Simulation summary

## Rb2Si3B2O10 (Cc)
HSE06 results
computed least direct gap: 6.77 eV

## Bi2O2Se (I4/mmm)
GGA-PBEsol results
density: 9.64 g/cm³